Computed values

Stillinger-Weber (force field) predicts that a two-dimensional structure of MoSeS (remark: doubtful: the cell and its end members may not have kept one structure) has a mixing energy relative to isostructural MoS2 and MoSe2 sheets of 13.62 meV/atom. DFT-PBEsol gives a neutral W-site vacancy in TaWSe4 (space group No. 187) (24-atom cell) (remark: doubtful) a DOS within ~0.4 eV of EF of 0.699 states/eV per atom. DFT-PBEsol gives the (100) surface plane of TiWTe8 (space group No. 89) (19.3 Å film) a vacuum work function of 4.7 eV. DFT-PBEsol predicts that NbTaTi2O8 (space group C2/m) has a mass per unit volume of 6.225 g/cm³, a mean nearest-neighbour distance of 1.989 Å, an a of 9.448 Å, a lattice parameter b of 5.950 Å, a lattice constant c of 4.723 Å and a lattice parameter β (conventional cell) of 91.10 deg.